Calculated properties

Crystal	Case	Theory	Remark	Segregation energy from a substitutional site in bulk Mo (negative if bound) (most stable site) [eV]
Mo Σ5 (001) twist GB (bcc) with Zn	0.99 nm² per solute atom	RPBE	the same calculation in r2SCAN missed its lab check	-0.45